Simulation summary

monoclinic AuBiSrSe3 [P2_1/m] by r²SCAN+rVV10 -> mean Bader charge on strontium atoms 1.50 e, mean Bader charge on bismuth atoms 1.13 e, mean Bader charge on gold atoms -0.07 e, mean Bader charge on selenium atoms -0.86 e
monoclinic V2TiNa2S6 [C2/m] by HSE06 -> calculated direct gap Eg^dir 1.06 eV
černýite (copper cadmium tin sulphide) by r²SCAN -> CBM effective mass 0.10 m0
monoclinic BaScAs2O8 [C2/m] by r²SCAN -> number of 4p electrons per arsenic atom in filled states 1.1, DOS-weighted average of E − E_VBM over occupied As 4p states -4.42 eV, number of 2p electrons per oxygen atom in filled states 5.0, DOS-weighted average of E − E_VBM over occupied O 2p states -2.13 eV
monoclinic CrSc2F8 [C2/m] by r²SCAN+U -> enthalpy of formation -3.81 eV per atom
RbCdRhCl6 [P312] by r²SCAN+rVV10 shifted to the HSE06 gap -> direct optical absorption onset E_onset at 1 μm⁻¹ 3.71 eV, calculated absorption onset relative to the band gap 0.06 eV, direct optical absorption onset E_onset at 10 μm⁻¹ 3.84 eV, direct contribution to the absorption coefficient at 589 nm 0.00 per μm, ideal solar cell efficiency for a 0.5 μm thick absorber with direct absorption only 0.5 %
Cs2KInSb2 [Ibam] by r²SCAN+rVV10 -> c-axis electron effective mass 0.32 m0, electron effective mass along a 1.9 m0, conduction-band effective mass along b 2.0 m0
tetragonal ZnCuZrHf [P4mm] by r²SCAN -> enthalpy of formation -0.18 eV per atom
tetragonal Al6Ga2Sr [P4/mmm] by r²SCAN -> reflectivity (450 nm) 77 %, reflectivity (550 nm) 75 %, reflectivity (633 nm) 72 %, reflectivity (650 nm) 72 %
CoO2H [R-3m] by r²SCAN+U -> mean Bader charge on cobalt atoms 1.53 e, mean Bader charge on oxygen atoms -1.09 e, mean Bader charge on hydrogen atoms 0.65 e
triclinic Os2La10Br15 [P-1] by r²SCAN+rVV10 -> number of 5d electrons per lanthanum atom in filled states 1.9, DOS-weighted average of E − E_VBM over occupied La 5d states -3.24 eV, number of 4f electrons per lanthanum atom in filled states 0.2, DOS-weighted average of E − E_VBM over occupied La 4f states -2.86 eV, number of 5d electrons per osmium atom in filled states 6.9, DOS-weighted average of E − E_VBM over occupied Os 5d states -2.40 eV
monoclinic TiPt2S6 [C2/m] by r²SCAN+rVV10 -> energy above the hull (EAH) 49 meV atom⁻¹, cohesive energy of the solid 4.71 eV per atom, ρ_calc 5.88 g/cc, formation energy E_f calculated with spin–orbit coupling (SOC) -0.755 eV per atom
monoclinic C12H13NO3S [P2_1] by r²SCAN+rVV10 -> energy separation between the two highest valence bands 0.00 eV
orthorhombic PtRu2Ta3 [Cmmm] by r²SCAN -> resistivity–mean free path product along the worst axis 19.4 ×10⁻¹⁶ Ω m²
hexagonal ordered Hf0.5Zr0.5Mn2 [P6_3mc] by r²SCAN -> modulus of rigidity 85.2 GPa, modulus of elasticity in tension 193 GPa, negative ratio of transverse to axial strain 0.14, ρ_calc 8.35 g/cc, bulk modulus (K) 88.5 GPa, universal elastic anisotropy (AU) 0.01
monoclinic Ag3BrF5 [C2/m] by r²SCAN -> mean Bader charge on silver atoms 1.14 e, mean Bader charge on bromine atoms -0.16 e, mean Bader charge on fluorine atoms -0.65 e
Ba2PdAu6Si [R-3m] by r²SCAN -> electronic density of states at the Fermi level N(EF) 0.38 per eV per atom
orthorhombic SnPdLa2 [Amm2] by r²SCAN -> volume-normalized absorption cross section of a small nanosphere in water (400–700 nm) 19 μm²/μm³, volume-normalized absorption cross section of a small nanosphere in water (700–1350 nm) 5.9 μm²/μm³
tetragonal Zr4Mg [I4/m] by r²SCAN -> smallest zirconium–zirconium separation d_min 3.09 Å, minimum Mg–Zr interatomic distance 3.12 Å
YRhZn [Cmcm] by r²SCAN -> average Bader volume of Y 15.7 Å³, average Bader volume of Rh 24.4 Å³, average Bader volume of Zn 16.2 Å³
rhombohedral NbNa2I6 [R-3] by r²SCAN+rVV10 -> basal-plane hole effective mass 2.0 m0, mh* along c 2.0 m0
triclinic C32H32N2O2 [P-1] by r²SCAN+rVV10 -> size of the N NMR quadrupolar coupling CQ 3.80 MHz, N NQR frequency ν_NQR (highest line) 2.95 MHz
rhombohedral Au2Mg4Ge [R-3m] by r²SCAN -> unscreened Drude plasma energy 5.55 eV, minimum Drude plasma frequency over polarization directions 5.27 eV, lowest plasmon frequency 11.27 eV, plasmonic figure of merit −ε′/ε″ at 633 nm 0.44, solar absorptance αs (opaque) 27 %, luminous transmittance T_lum for a 10 nm thin film 16 %
rhombohedral Ga2InLa4 [R-3m] by r²SCAN -> enthalpy of formation -0.50 eV per atom
monoclinic NpPdCd2O6 [C2/m] by r²SCAN+U -> net spin moment 0.00 μ_B/atom
orthorhombic Ga2NiEr [Cmcm] by r²SCAN -> modulus of rigidity 59.8 GPa, modulus of elasticity in tension 151 GPa, negative ratio of transverse to axial strain 0.26, ρ_calc 9.13 g/cc, bulk modulus (K) 105 GPa, universal elastic anisotropy (AU) 0.72
triclinic C18H9N5 [P-1] by r²SCAN+rVV10 -> mean Bader charge on carbon atoms 0.26 e, mean Bader charge on hydrogen atoms 0.19 e, mean Bader charge on nitrogen atoms -1.27 e
tetragonal Ir5FeW4 [P4/mmm] by r²SCAN -> mean Bader charge on tungsten atoms 0.93 e, mean Bader charge on iron atoms 0.73 e, mean Bader charge on iridium atoms -0.89 e
rhombohedral EuGeB2O6 [R-3] by r²SCAN shifted to the HSE06 gap -> n⊥c (λ = 589 nm) 1.91, real part of the refractive index for E ∥ c at 589 nm 1.89
monoclinic RuMgO4 [P2/c] by r²SCAN shifted to the HSE06 gap -> refractive index nb at 589 nm 2.65, refractive index at 589 nm at 28° to the c axis 3.11, index of refraction at 25° to the a-axis for a wavelength of 589 nm 3.40
tetragonal TiMgY2N [P4/mmm] by r²SCAN -> Vzz(Ti) -12.9 ×10²¹ V/m², (Vxx − Vyy)/Vzz at the Ti site 0.04, size of the Ti NMR quadrupolar coupling CQ 77.0 MHz, Ti NQR frequency ν_NQR (highest line) 16.5 MHz, Vzz(N) -3.45 ×10²¹ V/m², (Vxx − Vyy)/Vzz at the N site 0.01
monoclinic ZnCuY [C2/m] by r²SCAN -> absorptive part of the interband relative permittivity at 3 eV 8.0, absorptive part of the interband relative permittivity at 5 eV 5.8